First-principles data

1. amorphous InGaZnO4 with 6.9 OH per nm², band of the C-C stretch of CH3 bonded to C (mixed with the rock of CH3 bonded to C; antisymmetric N-C stretch of CH2 bonded to C and N; the higher in wavenumber of 2 such; one mode per cell) at the reacting site before the step O-SiH2(NEt2)* + H2O → O-SiH2(OH)* + HNEt2 (earlier: SiH2(NEt2)2 binds at O-H and loses NEt2 as HNEt2), 1.2 nm² cell: r2SCAN+rVV10 (remark: one small patch, and a learned potential made the glass) average length of the stretching bonds 1.521 angstrom, Cartesian force constant of the bonded pair projected onto the bond axis 18.3 eV/Å², weight of the assigned motion in the band 48 %
2. α-cristobalite SiO$_2$(101) surface with 2.4 OSi(CH3)3 and 2.4 OH groups per nm², Ni atom (in C10H10Ni; bonded to 8 C) of reacted NiCp2 (turned into C11H13Ni (with CH3 from the slab, on Si)), areal coverage of 0.61 per square nanometer: r2SCAN+rVV10 (remark: one of several forms of this termination; other products may be lower) length of the shortest nickel–carbon bond 1.88 angstrom, Ni-C bond length (max) 2.13 angstrom, Δz above the uppermost heavy atom of the adsorbate-free surface 0.6 angstrom
3. gas-phase dissociative electron attachment e⁻ + Zr(OMe)4 → Zr(OMe)3⁻ + OCH3: CCSD(T)//ωB97X-D3(BJ) (remark: not checked against measurements) thermochemical threshold at 0 K 4.53 eV
4. regular Hf-O bond near the interface of HfO$_2$-covered InP(001) (In-terminated), 3.0 Å into the amorphous HfO2 from interface 1, the upper cation-terminated (001) face of InP against HfO2, total charge 0, reaction: Hf-O + H2 → Hf-H + H-O: r2SCAN + harmonic transition-state theory (remark: one path at one site in one model; the bonds that change differ from those named; only H's modes are counted, with one too many at the saddle; no tunnelling; not checked against measurements) factor by which the forward reaction is faster with hydrogen than with deuterium at 125 °C 1.6, factor by which the forward reaction is faster with hydrogen than with deuterium at 400 °C 1.4, H/D KIE for the reverse step at 125 °C 2.1, H/D KIE for the reverse step at 400 °C 1.5